DFT results

V5CAs3 (No. 193)
functional: GGA-PBEsol
bulk modulus B_0: 193 GPa

Ag3SiSe4 (No. 121)
functional: r2SCAN+rVV10
computed band gap: 0.00 eV

Zn2CdMgSe4 (No. 121), Ga interstitial (Ga_i)
functional: r2SCAN+rVV10, against HSE06's band edges
depth of the defect's deepest level from the nearer band edge: 0.80 eV

CdSr2O3 (No. 71)
functional: r²SCAN
cell volume per atom: 15.7 Å^3/atom

TiSc2O5 (No. 36), element: O
functional: r2SCAN+U
O vacancy formation energy E_vac at the surface: 5.84 eV

cubic perovskite SrSiO3, Y-for-Si substitution (Y_Si)
functional: the study of a defect (r2SCAN, against HSE06's band edges, with one trapped carrier's self-interaction removed)
formation energy of the defect with the Fermi level at mid-gap, under growth conditions that favour it: 0.95 eV

Al3ZnZr2 (No. 166)
functional: RPA on RPBE's orbitals, for r2SCAN's lowest face
surface energy in the random phase approximation: 1.85 J/m2

K5CuAs2 (P63/mmc), (0001) surface
functional: r2SCAN+rVV10
surface energy: 0.27 J/m2

Rb2Pb2Se3 (P21/c)
functional: r2SCAN+rVV10
net magnetic moment μ: 0.00 μ_B/atom

Ga2Cs4Se5 (No. 2)
functional: HSE
computed direct band gap: 3.25 eV
computed E_g^SOC: 3.22 eV

BaCeO3 (Pnma), ion: Cu, by: interstitial, directions: 1
functional: HSE06 (on a learned potential's structures, which DFT didn't relax again where its forces were small, with any size correction from that potential's own relaxations, and in HSE06's lattice)
E_m (Cu_i, lowest-barrier path, HSE06): 0.936 eV

Al5C3N (No. 186)
functional: r²SCAN
enthalpy of formation: -0.48 eV/atom

ScAl3N4 (Amm2), Ca on Sc's site
functional: the study of a defect in DD-RSH-CAM (with r2SCAN's lattice and size correction)
donor level below the CBM (DD-RSH-CAM): 3.45 eV
DD-RSH-CAM acceptor transition level of the defect relative to the valence band maximum: 1.96 eV
DD-RSH-CAM depth of the defect's deepest level from the nearer band edge: 1.96 eV

KZnGaF6 (P312)
functional: r²SCAN
modulus of elasticity in shear: 18 GPa
Young's modulus: 47 GPa

TlLi3Cl6 (No. 146)
functional: PBE0
bandgap calculated with the PBE0 hybrid functional: 4.24 eV

Zr4BaS8(01-15) slab (No. 166)
functional: r2SCAN+rVV10
surface energy: 0.54 J/m2

SnSc2O5(310) slab (No. 15)
functional: band alignment (HSE06, as a correction to r2SCAN)
remark: about 0.4 eV less on a face of like energy
HSE06 barrier min(Φ_e, Φ_h) for injection from InP at the most stable surface: 1.85 eV

Ca2Co2Cl (P63/mmc), (0001) surface
functional: RPBE
DFT-RPBE adsorption energy E_ads of H: -0.27 eV
DFT-RPBE adsorption energy E_ads of S: -1.385 eV
difference in energy of adsorption (H minus S) at the GGA-RPBE level: 1.12 eV

Zr3SiO(010) slab (No. 63)
functional: r2SCAN+rVV10
surface energy: 1.89 J/m2

Tb2MgGa2 (P4/mbm), (301) surface
functional: r²SCAN
surface energy: 1.26 J/m2

ZnBeGe2As4 (No. 121), F interstitial (F_i)
functional: the study of a defect (r2SCAN, against HSE06's band edges)
formation energy of the defect with the Fermi level at mid-gap, under growth conditions that favour it: 3.01 eV
midgap interstitial formation energy E_form relative to the elemental phase: -1.85 eV

Al2AuTh (No. 63)
functional: r²SCAN
enthalpy of formation: -0.56 eV/atom

eta-Ta2N3(101) slab (No. 62)
functional: r²SCAN
surface energy: 1.85 J/m2

AlIrSc(100) slab (No. 62)
functional: r²SCAN
surface energy: 1.67 J/m2

Pd3Se2 (No. 155)
functional: r²SCAN
bulk modulus B_0: 98 GPa

Zr3Th2Si4(100) slab (No. 14)
functional: RPBE
RPBE adsorption energy of NH: -0.92 eV
RPBE adsorption energy of NH2: -0.93 eV
E_ads(NH) − E_ads(NH2) (RPBE): 0.01 eV

β-Lu2Si2O7
functional: PBEsol, at the ground state's structure
estimated energy separation from the Ce³⁺ 5d state to the conduction band minimum: 0.41 eV

Cu2NiSc (No. 166)
functional: r²SCAN
calculated density: 7.00 g cm⁻³
energy above the lowest-energy combination of other phases: 60 meV per atom
cohesive energy: 4.37 eV/atom
density of states at the Fermi level: 0.62 per eV per atom

GaZn3Th (No. 107)
functional: r²SCAN
cell volume per atom: 18.6 Å^3/atom

BaCo3P4O14 (No. 14)
functional: r2SCAN+U
enthalpy of formation: -2.40 eV/atom

Ni3Fe5(221) slab (No. 65)
functional: RPBE
DFT-RPBE adsorption energy E_ads of H: -0.515 eV

Mo3ZrMgO12 (No. 33)
functional: r²SCAN
bulk modulus B_0: 30 GPa